DFT results

Compound & Symmetry & Functional & Result \\
\hline
LiCuO2 & C2/m & r²SCAN & density 4.58 g cm⁻³; E_hull (compound itself excluded from the hull) 26 meV per atom; cohesive energy 4.04 eV/atom \\
TmAl3(BO3)4 & R32 & r²SCAN & maximum thickness-mode coupling k_t² for longitudinal bulk acoustic waves 2.1 %; piezoelectric charge coefficient d33 along the direction of its maximum 5.0 pC/N; maximum longitudinal piezoelectric stress coefficient 0.89 C/m²; highest e31,f of a substrate-clamped film 1.45 C/m²; maximum longitudinal piezoelectric voltage coefficient 52.0 mV m/N; (e31,f²/ε)_max 24.0 GPa \\